A surface Al atom (bonded to 4 O, and to C of the adsorbate; 0.9 Å below the adsorbate-free surface's top heavy atom) beside reacted AlMe3 (split into C2H6Al (on Al and O) and CH3 (on Al)) on bare a-Al₂O₃ (surface concentration Γ = 0.90 nm⁻²) was studied in r2SCAN ΔSCF on r2SCAN+rVV10 geometries (remark: its lab check passed, but had no case like this; one small patch, and a learned potential made the glass; its calibration, in a metal, may not carry over; other products may be lower), where its core-level Al 2p3/2 binding energy (from the vacuum level of the adsorbate-free surface, calibrated to one measured line) equals 79.62 eV. Within r2SCAN ΔSCF on r2SCAN+rVV10 geometries, a surface Al atom (bonded to 6 Al, and to F of the adsorbate; 0.4 Å above the adsorbate-free surface's top heavy atom) beside reacted CF2 (split into CF (on Al) and F (on Al)) on bare Al(111) (coverage 0.91 per nm²) (remark: its lab check passed, but had no case like this; other products may be lower) is found to have a core-level Al 2p3/2 binding energy (from the Fermi level, calibrated to one measured line) of 72.93 eV, a core-level Al 2p3/2 binding-energy shift (relative to the substrate's own line) of 0.28 eV, an initial-state part of the Al 2p3/2 shift (relative to the substrate's own line) of 0.00 eV and a final-state (screening) part of the Al 2p3/2 shift (relative to the substrate's own line) of 0.28 eV. A surface Al atom (bonded to 6 Ru and 3 Al, and to S of the adsorbate; 0.1 Å above the adsorbate-free surface's top heavy atom) beside intact adsorbed SOCl2 on clean RuAl(110) (surface concentration Γ = 1.00 nm⁻²) was studied in r2SCAN ΔSCF on r2SCAN+rVV10 geometries (remark: its lab check passed, but had no case like this; partly dissociated, with a bond stretched by over 18%; its calibration, in a metal, may not carry over; at best metastable, as a reacted form is lower), where its core-level Al 2p3/2 binding energy (from the Fermi level, calibrated to one measured line) equals 72.02 eV. A surface Al atom (bonded to 3 N, and to N of the adsorbate; 0.1 Å above the adsorbate-free surface's top heavy atom) beside intact adsorbed SiMe3(NMe2) on clean AlN(101̄0) (surface concentration Γ = 1.08 nm⁻²) was studied in HSE06 ΔSCF on r2SCAN+rVV10 geometries (remark: its lab check passed, but had no case like this; its calibration, in a metal, may not carry over; at best metastable, as a reacted form is lower), where its core-level Al 2p3/2 binding energy (from the vacuum level of the adsorbate-free surface, calibrated to one measured line) equals 77.85 eV. An Al atom (bonded to 2 C, and to 2 Ni of the surface) of intact adsorbed AlHMe2 on clean NiAl(110) (surface concentration Γ = 1.08 nm⁻²) was studied in r2SCAN ΔSCF on r2SCAN+rVV10 geometries (remark: its lab check passed, but had no case like this; partly dissociated, with a bond stretched by over 18%; its calibration, in a metal, may not carry over), where its core-level Al 2p3/2 binding energy (from the Fermi level, calibrated to one measured line) equals 72.26 eV.